When rhombohedral sodium hexafluorotitanate (R3, No. 146) is calculated with r2SCAN, the maximum electromechanical coupling coefficient k_t² is 1.4 %, the maximum longitudinal piezoelectric strain coefficient is 6.2 pC/N, the largest e33 over all crystal orientations is 0.14 C/m2, the highest e31,f of a substrate-clamped film is 0.20 C/m2, the maximum piezoelectric voltage constant g33 is 142.4 mV m/N and the maximum piezoelectric energy-harvesting FOM (e31,f)²/(ε_0ε_r) is 0.9 GPa. We ran r2SCAN on orthorhombic HfN₂Zn (Pna2₁, No. 33) and found that its maximum electromechanical coupling coefficient k_t² is 11.1 %, its maximum longitudinal piezoelectric strain coefficient is 20.4 pC/N, its largest e33 over all crystal orientations is 1.57 C/m2, its highest e31,f of a substrate-clamped film is 1.45 C/m2, its maximum piezoelectric voltage constant g33 is 134.0 mV m/N and its maximum piezoelectric energy-harvesting FOM (e31,f)²/(ε_0ε_r) is 16.3 GPa. When rhombohedral lithium metavanadate (R3c, No. 161) is calculated with r2SCAN, the maximum electromechanical coupling coefficient k_t² is 38.9 %, the maximum longitudinal piezoelectric strain coefficient is 92.5 pC/N, the largest e33 over all crystal orientations is 3.74 C/m2, the highest e31,f of a substrate-clamped film is 6.17 C/m2, the maximum piezoelectric voltage constant g33 is 166.1 mV m/N and the maximum piezoelectric energy-harvesting FOM (e31,f)²/(ε_0ε_r) is 77.6 GPa. When tetragonal BaGaMgNaSe₄ (I4̄, No. 82) is calculated with r2SCAN, the maximum electromechanical coupling coefficient k_t² is 3.0 %, the maximum longitudinal piezoelectric strain coefficient is 14.0 pC/N, the largest e33 over all crystal orientations is 0.39 C/m2, the highest e31,f of a substrate-clamped film is 0.89 C/m2, the maximum piezoelectric voltage constant g33 is 133.8 mV m/N and the maximum piezoelectric energy-harvesting FOM (e31,f)²/(ε_0ε_r) is 7.4 GPa. We ran r2SCAN on monoclinic LiMgN₄ScW (Pc, No. 7) and found that its maximum electromechanical coupling coefficient k_t² is 27.1 %, its maximum longitudinal piezoelectric strain coefficient is 29.8 pC/N, its largest e33 over all crystal orientations is 2.72 C/m2, its highest e31,f of a substrate-clamped film is 1.69 C/m2, its maximum piezoelectric voltage constant g33 is 131.8 mV m/N and its maximum piezoelectric energy-harvesting FOM (e31,f)²/(ε_0ε_r) is 23.0 GPa. When low tridymite (silica) (Cc, No. 9) is calculated with r2SCAN, the maximum electromechanical coupling coefficient k_t² is 0.0 %, the maximum longitudinal piezoelectric strain coefficient is 0.3 pC/N, the largest e33 over all crystal orientations is 0.02 C/m2, the highest e31,f of a substrate-clamped film is 0.03 C/m2, the maximum piezoelectric voltage constant g33 is 10.2 mV m/N and the maximum piezoelectric energy-harvesting FOM (e31,f)²/(ε_0ε_r) is 0.0 GPa. We ran r2SCAN on monoclinic AsO₅Ta (C2, No. 5) and found that its maximum electromechanical coupling coefficient k_t² is 44.1 %, its maximum longitudinal piezoelectric strain coefficient is 34.9 pC/N, its largest e33 over all crystal orientations is 5.46 C/m2, its highest e31,f of a substrate-clamped film is 2.74 C/m2, its maximum piezoelectric voltage constant g33 is 86.6 mV m/N and its maximum piezoelectric energy-harvesting FOM (e31,f)²/(ε_0ε_r) is 21.3 GPa. We ran r2SCAN on NaLi7Zn4Se4S4 (P3m1) and found that its maximum electromechanical coupling coefficient k_t² is 11.8 %, its largest e33 over all crystal orientations is 0.77 C/m2, its highest e31,f of a substrate-clamped film is 0.68 C/m2, its maximum piezoelectric voltage constant g33 is 270.6 mV m/N, its hydrostatic piezoelectric charge coefficient is 13.7 pC/N and its algebraically smallest principal piezoelectric strain constant under a polar-axis field is -0.5 pC/N. We ran r2SCAN on monoclinic potassium magnesium phosphate (P2₁, No. 4) and found that its maximum electromechanical coupling coefficient k_t² is 3.1 %, its maximum longitudinal piezoelectric strain coefficient is 10.9 pC/N, its largest e33 over all crystal orientations is 0.49 C/m2, its highest e31,f of a substrate-clamped film is 0.62 C/m2, its maximum piezoelectric voltage constant g33 is 151.9 mV m/N and its maximum piezoelectric energy-harvesting FOM (e31,f)²/(ε_0ε_r) is 5.9 GPa. We ran r2SCAN on trigonal Al₂GeO₁₃SiSnTi₂ (P3, No. 143) and found that its maximum electromechanical coupling coefficient k_t² is 0.2 %, its maximum longitudinal piezoelectric strain coefficient is 0.8 pC/N, its largest e33 over all crystal orientations is 0.22 C/m2, its highest e31,f of a substrate-clamped film is 0.16 C/m2, its maximum piezoelectric voltage constant g33 is 11.9 mV m/N and its maximum piezoelectric energy-harvesting FOM (e31,f)²/(ε_0ε_r) is 0.2 GPa. We ran r2SCAN on rhombohedral scandium aluminate (R3c, No. 161) and found that its maximum electromechanical coupling coefficient k_t² is 14.9 %, its maximum longitudinal piezoelectric strain coefficient is 10.1 pC/N, its largest e33 over all crystal orientations is 2.56 C/m2, its highest e31,f of a substrate-clamped film is 0.63 C/m2, its maximum piezoelectric voltage constant g33 is 60.3 mV m/N and its maximum piezoelectric energy-harvesting FOM (e31,f)²/(ε_0ε_r) is 2.9 GPa. We ran r2SCAN on 2H-silicon carbide and found that its maximum electromechanical coupling coefficient k_t² is 0.2 %, its maximum longitudinal piezoelectric strain coefficient is 0.6 pC/N, its largest e33 over all crystal orientations is 0.33 C/m2, its highest e31,f of a substrate-clamped film is 0.16 C/m2, its maximum piezoelectric voltage constant g33 is 6.4 mV m/N and its maximum piezoelectric energy-harvesting FOM (e31,f)²/(ε_0ε_r) is 0.3 GPa. When zinc-blende GaN (F-43m) is calculated with r2SCAN, the maximum electromechanical coupling coefficient k_t² is 0.5 %, the maximum longitudinal piezoelectric strain coefficient is 1.3 pC/N, the largest e33 over all crystal orientations is 0.41 C/m2, the highest e31,f of a substrate-clamped film is 0.36 C/m2, the maximum piezoelectric voltage constant g33 is 14.4 mV m/N and the maximum piezoelectric energy-harvesting FOM (e31,f)²/(ε_0ε_r) is 1.4 GPa. When CuAl4O8H3 (R-3m) is calculated with a symmetry test for piezoelectricity, the maximum electromechanical coupling coefficient k_t² is 0.0 %, the maximum longitudinal piezoelectric strain coefficient is 0.0 pC/N, the magnitude of d33 along [001] is 0.0 pC/N, the largest e33 over all crystal orientations is 0.00 C/m2, the highest e31,f of a substrate-clamped film is 0.00 C/m2 and the maximum piezoelectric voltage constant g33 is 0.0 mV m/N. When orthorhombic AlCuMg₂S₄ (Pmn2₁, No. 31) is calculated with r2SCAN, the maximum electromechanical coupling coefficient k_t² is 2.1 %, the maximum longitudinal piezoelectric strain coefficient is 5.8 pC/N, the largest e33 over all crystal orientations is 0.41 C/m2, the highest e31,f of a substrate-clamped film is 0.40 C/m2, the maximum piezoelectric voltage constant g33 is 85.2 mV m/N and the maximum piezoelectric energy-harvesting FOM (e31,f)²/(ε_0ε_r) is 2.5 GPa. When trigonal Al₂O₁₃Si₂SnTi₂ (P312, No. 149) is calculated with r2SCAN, the maximum electromechanical coupling coefficient k_t² is 0.0 %, the maximum longitudinal piezoelectric strain coefficient is 0.1 pC/N, the largest e33 over all crystal orientations is 0.04 C/m2, the highest e31,f of a substrate-clamped film is 0.19 C/m2, the maximum piezoelectric voltage constant g33 is 0.7 mV m/N and the maximum piezoelectric energy-harvesting FOM (e31,f)²/(ε_0ε_r) is 0.3 GPa.